- Ba4Ca8H21F3 [P321], (0001) surface: r²SCAN (remark: may be polar) surface energy 0.64 J/m2
- lithium strontium cadmium arsenide Li₂SrCdAs₂ [P3m1, no. 156]: evGW0 from r2SCAN least direct gap by evGW0 1.23 eV